{"formula": "Mg10Zn2Sc", "sg": "P1", "case": "close dopant pair", "xc": "HSE06", "remark": "doubtful: it includes the strain energy of another functional's geometry", "energy of the pair relative to the two isolated defects [eV]": 0.123}